LaMnGa3 in I-4m2; r2SCAN + SOC; magnetocrystalline anisotropy constant -0.16 MJ/m³; E_MCA -0.10 meV per magnetic atom; net spin magnetization 0.46 T